Calculated properties

- aqueous-phase [Ce(SO<sub>4</sub>)(OH)(H<sub>2</sub>O)<sub>6</sub>], dodecahedral, doublet, ligand bound by 1 sulfuryl O; ligand, in any protonation state: sulfate: B3LYP-D4/C-PCM with 12 explicit outer waters mean bond length from Ce to the ligand's sulfuryl O 2.472 Å, average Ce–O(hydroxide) bond length 2.424 Å, mean bond length ⟨Ce–O<sub>w</sub>⟩ 2.615 Å, count of donated hydrogen bonds to outer-sphere water 9, no. of H-bonds accepted from outer H₂O 10